* Zr2AlN MAX phase: r2SCAN formation enthalpy -1.20 eV/atom
* MoAs [P-6m2]: r2SCAN formation enthalpy -0.27 eV/atom
* Ta4SiB [P4/mcc]: r2SCAN formation enthalpy -0.64 eV/atom
* La4As3Se [Cmmm]: r2SCAN formation enthalpy -1.99 eV/atom
* BaGa2As2O7 [Pnma]: r2SCAN formation enthalpy -2.02 eV/atom
* Sr2GdIrO6 [C2/m]: r2SCAN formation enthalpy -2.55 eV/atom
* Bi3InO7 [C2221]: r2SCAN+rVV10 formation enthalpy -1.31 eV/atom
* Zr3AuS [Cmcm]: r2SCAN+rVV10 formation enthalpy -1.03 eV/atom
* La4CO3 [Cmmm]: r2SCAN formation enthalpy -2.40 eV/atom
* AlSb3O6 [Cmc21]: r2SCANh formation enthalpy -1.71 eV/atom
* ZrMo2Al4 [I4/mmm]: r2SCAN formation enthalpy -0.41 eV/atom
* Y2Ir2In [Immm]: r2SCAN formation enthalpy -0.85 eV/atom